Simulation summary

Compound; Case; Functional; Harmonic wavenumber (mode 1 of 3 in ascending order) [cm-1]; Harmonic wavenumber (mode 2 of 3 in ascending order) [cm-1]; Harmonic wavenumber (mode 3 of 3 in ascending order) [cm-1]
gaseous HfHCl; name: chlorohydridohafnium; ωB97X-D3(BJ); 304; 386; 1700